Simulation summary

## Zr-doped 2H-MoTe2 (P63/mmc) with 4.17% of Mo sites substituted (5.4×10²⁰ cm⁻³), no SOC, bulk layered, periodic neutral dopants at the undoped r2SCAN+rVV10 lattice constants, mm2 site
LAK on r2SCAN+rVV10 geometries results
remark: not checked against measurements; another form is close in energy, and other methods may prefer it; the valence band edge is ill-defined
calculated mean energy of the in-gap dopant band (minority spin, VBM = 0): 0.29 eV
calculated bottom of the dopant-induced minority-spin band in the bandgap, referenced to the top of the valence band: 0.24 eV
calculated top of the spin-down (minority) in-gap impurity band, referenced to the valence band top: 0.36 eV
occupancy of the minority-spin in-gap impurity band: 0.0 %
proportion of the impurity-induced minority-spin gap states residing on zirconium: 8 %
percentage of the dopant-induced minority-spin band in the gap residing on the atoms next to zirconium: 7 %

## Ce-doped α-Ga2O3 (R-3c) with 3.12% of the Ga sites substituted (1.3×10²¹ cm⁻³), periodically doped with neutral impurities, r2SCAN cell parameters from before doping, excluding SOC
LAK on r2SCAN geometries results
remark: not checked against measurements; dopant states pin the Fermi level, so the carrier count is an estimate; the valence band edge is ill-defined
calculated mean energy of the in-gap dopant band (minority spin, VBM = 0): 0.20 eV
calculated bottom of the dopant-induced minority-spin band in the bandgap, referenced to the top of the valence band: 0.05 eV
calculated top of the spin-down (minority) in-gap impurity band, referenced to the valence band top: 0.29 eV
occupancy of the minority-spin in-gap impurity band: 100 %
proportion of the impurity-induced minority-spin gap states residing on cerium: 7 %
percentage of the dopant-induced minority-spin band in the gap residing on the atoms next to cerium: 47 %